[r²SCAN+rVV10] OH-terminated m-HfO2(001) (7.6 bridging OH nm⁻²), surface Hf atom (bonded to 6 O, and to Cl of the adsorbate; 1.2 Å below the adsorbate-free surface's top heavy atom) beside intact adsorbed Cl2, coverage 0.95 per nm²: smallest bond length d(Hf–O) = 2.01 Å, longest Hf–O bond length = 2.22 Å, Hf(surface)-Cl(adsorbate) bond distance = 2.80 Å